amorphous ternary oxide containing gallium and zinc in a mole ratio of 1 to 2, O atom (of a hydroxyl; neighbours Ga at 1.90 Å (which has 4 O), Ga at 2.24 Å (5 O), Zn at 2.28 Å (4 O); H at 0.979 Å; 0.98 Å from the defect) at interstitial H (charge +1; as a hydroxyl; nearest metals Ga at 2.4 Å, Zn at 2.5 Å, Zn at 2.5 Å, Zn at 2.7 Å and Zn at 2.7 Å), convolved with a 1 eV broadening function, energies calibrated on the observed peak of ZnO | LAK with a full core hole on r2SCAN geometries (remark: such values missed their lab check; a learned potential made the glass; includes a lasting rearrangement of the glass) | oxygen K-edge photoabsorption onset (defined by σ reaching 0.25 Mb): 533.85 eV | center of gravity of the O K-edge absorption from 528 to 548 eV: 539.50 eV | E$_{peak}$ of the O K-edge absorption (single peak): 538.5 eV